DFT results

Crystal, Symmetry, Method, Remark, Formation energy per atom [eV per atom]
ordered AlSe₀.₅S₀.₅, "P2₁/m, monoclinic", MS-PBEl, doubtful: it includes the strain energy of another functional's geometry, -0.82
Fe₄Ca₄P₄CN₃, "I4mm, tetragonal", r2SCAN-L, doubtful: it includes the strain energy of another functional's geometry, -0.85